1. wurtzite GaN (space group P63mc), W on Ga's site, charge +1, spin 1, about C3v symmetry, nucleus: W with 4 N at 1.98 to 2.03 Å, part of the defect and with the most spin: HSE (remark: transition-metal guests' couplings missed their lab check; much of the isotropic part may be the PAW potential's error; the PAW potential made test molecules' isotropic parts too large; the orbital term is left out, and may be large; the isotropic part lacks core polarization; in a test radical the isotropic part was over 25% off the all-electron value) principal ¹⁸³W hyperfine coupling constant (smallest in magnitude) -111 MHz, ¹⁸³W hyperfine tensor principal value of intermediate magnitude -127 MHz, ¹⁸³W principal hyperfine coupling constant of largest magnitude -127 MHz
2. diamond cubic Si (space group Fd-3m), W on Si's site, charge -1, spin 1/2, about D2d symmetry, nucleus: W with 4 Si at 2.41 Å, part of the defect and with the most spin: HSE (remark: transition-metal guests' couplings missed their lab check; much of the isotropic part may be the PAW potential's error; the PAW potential made test molecules' isotropic parts too large; the orbital term is left out, and may be large; the isotropic part lacks core polarization; in a test radical the isotropic part was over 25% off the all-electron value) principal ¹⁸³W hyperfine coupling constant (smallest in magnitude) -13.0 MHz, ¹⁸³W hyperfine tensor principal value of intermediate magnitude -58.5 MHz, ¹⁸³W principal hyperfine coupling constant of largest magnitude -58.5 MHz
3. HfZrO4 (space group Pc, No. 7), W_Hf-Si_Hf associate, polar orthorhombic phase, Hf and Zr in alternate (001) planes, charge 0, spin 1, about C1 symmetry, nucleus: W with 7 O at 1.97 to 2.37 Å, part of the defect and with the most spin: HSE (remark: transition-metal guests' couplings missed their lab check; much of the isotropic part may be the PAW potential's error; the PAW potential made test molecules' isotropic parts too large; the orbital term is left out, and may be large; the isotropic part lacks core polarization; in a test radical the isotropic part was over 25% off the all-electron value) principal ¹⁸³W hyperfine coupling constant (smallest in magnitude) -155 MHz, ¹⁸³W hyperfine tensor principal value of intermediate magnitude -184 MHz, ¹⁸³W principal hyperfine coupling constant of largest magnitude -189 MHz